Calculated properties

Within r2SCAN+rVV10 + transition-state theory with a kT/h prefactor, an unsaturated Si bond (backing atoms Ge, Ge, O) in the vicinity of the boundary between HfO2/SiO2 and Si0.75Ge0.25(001) constrained to the Si in-plane lattice parameter (0.4 Å into the Si0.75Ge0.25 from interface 4, the lower (001) face of Si0.75Ge0.25 against SiO2, total charge 0, reaction: Si-H + H2O → Si-OH + H2) (remark: one path at one site in one model; the products have a lower arrangement; not checked against measurements) is found to have a common logarithm of the zero-point-corrected back-reaction rate in s⁻¹ at 125 °C of -5.0 and a common logarithm of the zero-point-corrected back-reaction rate in s⁻¹ at 400 °C of 2.6.